Calculated properties

MACE-MPA-0 (machine-learned potential) gives chromium silicide (Cr7Si) [Pm-3] a volume of 12 Å^3/atom.

PBEsol gives HfZrTi6Mn4 intermetallic [I4/mmm] (at 5 GPa) a volume of 14 Å^3/atom.